W₂CrO₉ (Cmmm)
functional: DFT-PBEsol
density of states within about 0.4 eV of the Fermi energy: 0.236 states/eV per atom

In₂Al₃AsSb₄ (Imm2), with the lattice vectors of Ga₂Al₃AsSb₄
functional: PBE+D3
remark: doubtful
conduction-band effective mass: 0.15 mₑ

NiCdPb₈ (C222)
functional: revPBE
density of states within about 0.2 eV of the Fermi energy: 0.593 states/eV per atom

Ge5STe4 (Cm)
functional: DFT-r2SCAN
lattice parameter a: 7.737 Å
b lattice parameter: 4.122 Å
lattice parameter c: 16.80 Å
mass density: 5.643 g cm⁻³
mean NN distance: 2.703 Å
conventional unit cell angle β: 95.81 degrees

α-CsCl (Pm-3m), +0.75% biaxial strain in the (111) plane
functional: DFT-PBEsol
calculated direct gap Eg,dir: 5.165 eV
experimental value: unstrained CsCl (Pm-3m): band gap = 8.3 eV

BaGa₂H₂ (P3̄m1), uniaxial strain ∥ [0001]: +3%
functional: DFT-r2SCAN
remark: doubtful
mean NN distance: 1.883 Å

SiH (P3̄m1), under biaxial strain of -3% in the (0001) plane, other dimensions fixed
functional: rev-vdW-DF2
frequency of the lowest Γ-point optical mode (negative values denote imaginary frequencies): 406.6 cm^-1

CsI (Fm3̄m), biaxially strained by +1% in the (111) plane
functional: DFT-PBE
calculated direct gap Eg,dir: 4.021 eV
experimental value: unstrained CsI (Pm-3m): band gap = 6.4 eV (host lattice of activated phosphor)